DFT results

With GFN1-xTB (tight binding), we obtain for B3N4Sb (space group No. 44) a lowest zone-center optical phonon frequency (negative if imaginary) of -130.6 cm^-1. With PBE, we obtain for LiO4RbS (space group No. 173) a lowest zone-center optical phonon frequency (negative if imaginary) of 61.91 cm^-1, an ε∞ (isotropic average) of 2.252, a static refractive index n(0) averaged over directions of 1.501 and a Δn (ne − no) of 0.000. Calculations on 1T-TiTe2 (space group P-3m1) with optB88-vdW yield a lowest zone-center optical phonon frequency (negative if imaginary) of 100.4 cm^-1. Calculations on TaTiW2 (space group No. 47) with EAM (force field) yield a lowest zone-center optical phonon frequency (negative if imaginary) of 96.69 cm^-1. Calculations on C3Si7 (space group No. 119) with PET-OMat-S (machine-learned potential) yield a lowest zone-center optical phonon frequency (negative if imaginary) of -568.2 cm^-1. With PBEsol, we obtain for Al5GaN6 (space group No. 146) a lowest zone-center optical phonon frequency (negative if imaginary) of 198.6 cm^-1, an ε∞ (isotropic average) of 4.744, a static refractive index n(0) averaged over directions of 2.178 and a Δn (ne − no) of 0.049. Calculations on CdPb2S2Se (space group No. 156) with PET-OMAD-S (machine-learned potential) yield a lowest zone-center optical phonon frequency (negative if imaginary) of 46.72 cm^-1. With PET-OMAD-S (machine-learned potential), we obtain for ordered GaP0.25As0.5Sb0.25 (space group No. 25) a lowest zone-center optical phonon frequency (negative if imaginary) of 56.41 cm^-1. With MACE-MPA-0 (machine-learned potential), we obtain for ordered Hf0.5Zr0.5O2 (space group No. 166) (under 1.5 GPa pressure) a lowest zone-center optical phonon frequency (negative if imaginary) of 93.82 cm^-1. Calculations on Hf4N3V (space group No. 194) with PET-OMat-S (machine-learned potential) yield a lowest zone-center optical phonon frequency (negative if imaginary) of 24.82 cm^-1. With PET-OMAD-S (machine-learned potential), we obtain for CuGaBTe4 (space group I-4) a lowest zone-center optical phonon frequency (negative if imaginary) of 61.32 cm^-1. With PET-OMat-S (machine-learned potential), we obtain for AlAs3Ga2 (space group No. 146) a lowest zone-center optical phonon frequency (negative if imaginary) of 58.67 cm^-1.